First-principles data

| Crystal | Symmetry | System | Theory | Remark | Result | measured |
|---|---|---|---|---|---|---|
| Mn3CoP3 | C2/m | - | r2SCAN+rVV10 | - | volume per atom 13.0 Å3/atom | - |
| Ba8Sc2Cr4Hf5Ge2V2O20 | P4/mmm | - | r²SCAN | the magnetic order is undecided | total magnetic moment per atom 0.15 Bohr magnetons per atom | - |
| YRuVO6 | P-1 | - | r²SCAN | - | calculated min. direct gap 0.40 eV | - |
| CoScZrO5 | P4mm | - | r2SCAN+U | - | maximum local magnetic moment 2.79 μB; net magnetization 0.00 T; ferromagnetic stabilization energy relative to the lowest competing magnetic order -223 meV per magnetic atom | - |
| monoclinic indium monoselenide | - | - | the RPA on a reaction (on r2SCAN's orbitals) | - | RPA energy of the decomposition reaction yielding solid selenium 1.22 eV per Se atom | - |
| NiAlSb | F-43m | - | r2SCAN+rVV10 | - | total magnetic moment per atom 0.00 Bohr magnetons per atom | - |
| Ti3Nb2Mn6Al | P-3m1 | - | r²SCAN | - | ΔEf -0.13 eV/atom | - |
| Ni2ZrO4 | P1 | - | r2SCAN+U | - | ΔEf -2.30 eV/atom | - |
| ordered Mg0.5Hg0.25Cd0.25Te | Pmn21 | (100)-oriented surface | r2SCAN+rVV10 | - | specific surface energy 0.35 J m-2 | - |
| W3C2 | P63/mmc | - | r²SCAN | - | density 16.32 g/cm3; formation energy with respect to competing phases 179 meV atom⁻¹; cohesive energy Ec 7.79 eV/atom; electronic DOS g(EF) 0.31 per eV per atom | - |
| LiCaSb | Pnma | - | HSE06 | - | calculated min. direct gap 1.16 eV | - |
| Sc4MgSi2 | Pbcm | - | r²SCAN | - | ΔEf -0.58 eV/atom | - |
| Zn3GeO4 | P212121 | - | r²SCAN | - | density 5.29 g/cm3; cohesive energy Ec 4.02 eV/atom | - |
| Zn3O2Se | Pca21 | - | r2SCAN+rVV10 | - | volume per atom 14.5 Å3/atom | - |
| RuNbO5 | P21/c | - | r2SCAN+rVV10 | - | maximum local magnetic moment 1.06 μB; net magnetization 0.00 T; ferromagnetic stabilization energy relative to the lowest competing magnetic order -181 meV per magnetic atom | - |
| Li5BeMn2N3S | Pc | transition: Néel | HSE06 fit to orders | - | mean-field T_N from exchange constants fitted to magnetic orderings in HSE06 2512 K; Weiss temperature θ from exchange constants fitted to HSE06 spin-configuration energies -3808 K | - |
| LiSrCuO2 | C2/c | without spin polarization | r²SCAN | - | density 4.68 g/cm3; cohesive energy Ec 4.49 eV/atom | - |
| Cd3CoCr8S16 | P63mc | - | r²SCAN | - | maximum local magnetic moment 2.81 μB; net magnetization 0.46 T; ferromagnetic stabilization energy relative to the lowest competing magnetic order -49 meV per magnetic atom | - |
| PtO2 | Pnma | no spin | r²SCAN | - | density 11.13 g/cm3; cohesive energy Ec 4.39 eV/atom | PtO2 (phase not stated): density 10200 kg/m³ (298 K) |
| LaCoPt4 | P6/mmm | double counting: fixed, kelvin: 600 | PBEsol+DMFT at 600 K with a fixed double counting, paramagnetic | - | band gap of the paramagnetic state from DMFT 0.0 eV; m*/m_band (DMFT) 2.10; γ_DMFT per f.u. 29.8 mJ/(mol K²); maximum single-axis long-lived local moment of the paramagnetic phase from DMFT 1.10 μB; maximum root-mean-square z component of the instantaneous local moment in DMFT 1.67 μB | - |
| La4SbO4I | C2/m | - | r2SCAN+D4 | - | total magnetic moment per atom 0.00 Bohr magnetons per atom | - |
| Sb2As2Se3 | R-3m | - | r2SCAN+D4 | - | total magnetic moment per atom 0.00 Bohr magnetons per atom | - |
| W2Au3P5 | Pmn21 | - | r2SCAN+rVV10 | - | density 11.73 g/cm3; formation energy with respect to competing phases 101 meV atom⁻¹; cohesive energy Ec 4.77 eV/atom; electronic DOS g(EF) 0.24 per eV per atom | - |
| V2Mn2C | P4/nmm | - | r²SCAN | - | maximum local magnetic moment 3.19 μB; net magnetization 0.00 T; magnitude of the spin polarisation of the Fermi-level density of states 0.00 % | - |